1. Co₂IrSi₃ in P4/mmm, fixed Ru₂IrSi₃ cell: r²SCAN total magnetic moment per atom 0.45 μB/atom
2. Mn₃Co₄Ge in I4/mmm, +0.8% (100) biaxial strain: r²SCAN total magnetic moment per atom 1.63 μB/atom
3. BaFeSO₆ in P312: PBEsol total magnetic moment per atom 0.22 μB/atom
4. VPtSSe₃ in Pm: rev-vdW-DF2+SOC total magnetic moment per atom 0.16 μB/atom
5. FePtPdNi₅ in P4/mmm: PBEsol total magnetic moment per atom 0.82 μB/atom
6. Ti₃Mg₂ in R-3m, -2.4% (0001) biaxial strain: r²SCAN total magnetic moment per atom 0.41 μB/atom
7. Fe₃Ga in Immm, +2% [010] uniaxial strain, lateral dimensions fixed: TM total magnetic moment per atom 1.79 μB/atom
8. Nd₂AuZnSi₂ in P-6m2, at 4 GPa: r²SCAN total magnetic moment per atom 1.21 μB/atom